Calculations on the point defect Pd$_{\mathrm{Si}}$ in diamond cubic Si [Fd$\bar{3}$m] (charge +1, spin 1/2, about C3v symmetry, nucleus: Si with 4 Si at 2.35 to 2.37 Å, 7.83 Å from the atom with the most spin, mean of 3 alike) with DD-PBE0 on HSE06 geometries (remark: the isotropic part lacks core polarization) yield a ²⁹Si isotropic hyperfine coupling constant of -6.82 MHz and an anisotropic ²⁹Si hyperfine constant b (A∥ = a + 2b) of -1.68 MHz.